Simulation summary

Q: What does r2SCAN+rVV10 with HSE06 band edges give for tetragonal BaO2(110) with an orthorhombic NiGe(011) overlayer (remark: this method failed a lab check: a barrier's change between two metals on one substrate)?
A: The electron barrier height is 2.27 eV and the hole barrier height is 1.59 eV.